Calculations on conversion of the ring substituent CH(CH2)(CH3) to CH(CH2)2 in adsorbed cyclo[C(CH(CH2)(CH3))CHCC(CH3)(O)CHCH] by O*, with formation of OH*, on Ru(10-15) with rev-vdW-DF2 (remark: this method missed its lab check) yield an ETS − EIS, with the reactants adsorbed separately as the initial state of 1.81 eV. With RPBE//rev-vdW-DF2, we obtain for the reaction Mo((CH3)3CN)2(N(CH3)2)2* + H* → Mo((CH3)3CN)2(N(CH3)2)* + HN(CH3)2* on Mo(110) (remark: only an estimate, as no saddle converged) an ETS − EIS, with the reactants adsorbed separately as the initial state of 1.48 eV.